## LiBe<sub>4</sub>B<sub>3</sub>N<sub>6</sub> in P-3m1
DFT (r2SCAN) results
ρ<sub>calc</sub>: 2.71 g/cm^3
decomposition energy (negative if stable): 314 meV/atom
cohesive energy E<sub>c</sub>: 5.51 eV per atom

## Na3PaF8 in I4/mmm
DFT (r2SCAN) results
ρ<sub>calc</sub>: 4.72 g/cm^3
decomposition energy (negative if stable): -46 meV/atom
cohesive energy E<sub>c</sub>: 5.00 eV per atom

## Mn<sub>2</sub>Co<sub>2</sub>RhAs in P-3m1
DFT (r2SCAN) results
ρ<sub>calc</sub>: 8.95 g/cm^3
cohesive energy E<sub>c</sub>: 4.29 eV per atom
N(E<sub>F</sub>): 0.29 per eV per atom

## Pb<sub>2</sub>SeCl<sub>2</sub> in P-3m1
r2SCAN+rVV10 results
ρ<sub>calc</sub>: 6.38 g/cm^3
decomposition energy (negative if stable): 62 meV/atom
cohesive energy E<sub>c</sub>: 3.39 eV per atom

## ZnPt<sub>3</sub>O<sub>6</sub> in Cmmm
DFT (r2SCAN) results
ρ<sub>calc</sub>: 11.06 g/cm^3
decomposition energy (negative if stable): -37 meV/atom
cohesive energy E<sub>c</sub>: 4.41 eV per atom

## BaFe<sub>2</sub>Te<sub>3</sub> in Pm
r2SCAN+rVV10 results
ρ<sub>calc</sub>: 5.82 g/cm^3
decomposition energy (negative if stable): 27 meV/atom
cohesive energy E<sub>c</sub>: 4.01 eV per atom

## Ca3La8Ni8 in R-3m
DFT (r2SCAN) results
ρ<sub>calc</sub>: 4.77 g/cm^3
decomposition energy (negative if stable): 73 meV/atom
cohesive energy E<sub>c</sub>: 4.09 eV per atom
N(E<sub>F</sub>): 1.08 per eV per atom

## Mg2AlCr3O8 in R-3m
DFT (r2SCAN) results
ρ<sub>calc</sub>: 4.22 g/cm^3
decomposition energy (negative if stable): 3 meV/atom
cohesive energy E<sub>c</sub>: 5.66 eV per atom

## Ta<sub>2</sub>OsB<sub>2</sub> in P4/mbm
DFT (r2SCAN) results
ρ<sub>calc</sub>: 16.03 g/cm^3
decomposition energy (negative if stable): 21 meV/atom
cohesive energy E<sub>c</sub>: 7.98 eV per atom
N(E<sub>F</sub>): 0.33 per eV per atom

## Li<sub>5</sub>Cr<sub>9</sub>Mo<sub>2</sub>O<sub>19</sub> in P1
r2SCAN+U results
ρ<sub>calc</sub>: 4.89 g/cm^3
decomposition energy (negative if stable): 74 meV/atom

## RhO(OH) (rhodium oxyhydroxide) in Pmn2<sub>1</sub>
r2SCAN+rVV10 results
ρ<sub>calc</sub>: 6.92 g/cm^3
cohesive energy E<sub>c</sub>: 4.53 eV per atom

## CuCoSe<sub>2</sub>Br<sub>4</sub> in C2
r2SCAN+rVV10 results
ρ<sub>calc</sub>: 5.11 g/cm^3
decomposition energy (negative if stable): 55 meV/atom
cohesive energy E<sub>c</sub>: 2.89 eV per atom

## LaNiGe in Pnma
DFT (r2SCAN) results
ρ<sub>calc</sub>: 7.67 g/cm^3
decomposition energy (negative if stable): 60 meV/atom
cohesive energy E<sub>c</sub>: 4.86 eV per atom
N(E<sub>F</sub>): 0.67 per eV per atom

## CaYAs in Pnma
DFT (PBE) results
ρ<sub>calc</sub>: 4.21 g/cm^3
decomposition energy (negative if stable): 217 meV/atom
cohesive energy E<sub>c</sub>: 3.85 eV per atom
N(E<sub>F</sub>): 0.48 per eV per atom

## L12 ZrPt<sub>3</sub> in Pm-3m
DFT (r2SCAN) results
ρ<sub>calc</sub>: 17.27 g/cm^3
decomposition energy (negative if stable): 14 meV/atom
cohesive energy E<sub>c</sub>: 6.79 eV per atom
N(E<sub>F</sub>): 0.11 per eV per atom

## rocksalt silver iodide
r2SCAN+rVV10 results
ρ<sub>calc</sub>: 6.97 g/cm^3
cohesive energy E<sub>c</sub>: 2.57 eV per atom
measured: AgI (cubic): density = 5.67 g/cm³; AgI (phase not stated): cohesive energy = 109 kcal/mol (four-coordinate structure)

## Cs<sub>3</sub>Rb<sub>3</sub>SeS<sub>2</sub> in P-62m
r2SCAN+rVV10 results
ρ<sub>calc</sub>: 3.92 g/cm^3
decomposition energy (negative if stable): 10 meV/atom
cohesive energy E<sub>c</sub>: 2.80 eV per atom

## Ba<sub>2</sub>CoSi<sub>2</sub>O<sub>7</sub> in C2/c
PBE+U results
ρ<sub>calc</sub>: 4.51 g/cm^3

## Cs<sub>2</sub>SiP<sub>2</sub> in Ibam
DFT (PBE) results
ρ<sub>calc</sub>: 3.44 g/cm^3
cohesive energy E<sub>c</sub>: 3.10 eV per atom

## TiVAs in I4/mmm
DFT (r2SCAN) results
ρ<sub>calc</sub>: 6.48 g/cm^3
decomposition energy (negative if stable): 15 meV/atom
cohesive energy E<sub>c</sub>: 4.94 eV per atom

## Li<sub>4</sub>CuCl<sub>5</sub> in P2<sub>1</sub>/m
DFT (r2SCAN) results
ρ<sub>calc</sub>: 2.56 g/cm^3
cohesive energy E<sub>c</sub>: 3.41 eV per atom

## Rb<sub>3</sub>(OH)<sub>3</sub>·2H<sub>2</sub>O in Pm
r2SCAN+rVV10 results
ρ<sub>calc</sub>: 3.13 g/cm^3
decomposition energy (negative if stable): 11 meV/atom
cohesive energy E<sub>c</sub>: 3.55 eV per atom

## LuHSe in P-6m2
DFT (r2SCAN) results
ρ<sub>calc</sub>: 9.07 g/cm^3
decomposition energy (negative if stable): -84 meV/atom

## AlH<sub>8</sub>PO<sub>8</sub> in I-4c2
r2SCAN+rVV10 results
ρ<sub>calc</sub>: 1.90 g/cm^3
decomposition energy (negative if stable): 81 meV/atom
cohesive energy E<sub>c</sub>: 4.32 eV per atom

## K<sub>6</sub>Mn<sub>9</sub>Te<sub>4</sub>O<sub>24</sub> in P-1
r2SCAN+U results
ρ<sub>calc</sub>: 4.24 g/cm^3
decomposition energy (negative if stable): 81 meV/atom

## ThFeNi4 in Cmmm
DFT (r2SCAN) results
ρ<sub>calc</sub>: 10.22 g/cm^3
decomposition energy (negative if stable): -7 meV/atom
cohesive energy E<sub>c</sub>: 5.19 eV per atom
N(E<sub>F</sub>): 0.54 per eV per atom

## PaIr<sub>2</sub>Ga in Pmma
DFT (r2SCAN) results
ρ<sub>calc</sub>: 15.23 g/cm^3
decomposition energy (negative if stable): 93 meV/atom
cohesive energy E<sub>c</sub>: 6.63 eV per atom
N(E<sub>F</sub>): 0.58 per eV per atom

## Ti<sub>4</sub>WMoAl<sub>2</sub> in P4/mmm
DFT (r2SCAN) results
ρ<sub>calc</sub>: 6.86 g/cm^3
decomposition energy (negative if stable): 18 meV/atom
cohesive energy E<sub>c</sub>: 5.25 eV per atom
N(E<sub>F</sub>): 0.71 per eV per atom

## CuI (copper(I) iodide) in C2/m
vdW-DF-cx results
ρ<sub>calc</sub>: 5.94 g/cm^3
decomposition energy (negative if stable): 80 meV/atom
measured: CuI (marshite, F-43m): density = 5.63 g/cm³

## BaPtSi in I4<sub>1</sub>md
DFT (PBE) results
ρ<sub>calc</sub>: 7.91 g/cm^3
cohesive energy E<sub>c</sub>: 4.76 eV per atom
N(E<sub>F</sub>): 0.40 per eV per atom

## Li2BaSi2 in I4/mmm
DFT (PBE) results
ρ<sub>calc</sub>: 3.10 g/cm^3
decomposition energy (negative if stable): 70 meV/atom
cohesive energy E<sub>c</sub>: 3.15 eV per atom
N(E<sub>F</sub>): 0.53 per eV per atom

## LiRuO<sub>3</sub> in R3c
DFT (r2SCAN) results
ρ<sub>calc</sub>: 5.39 g/cm^3
cohesive energy E<sub>c</sub>: 4.75 eV per atom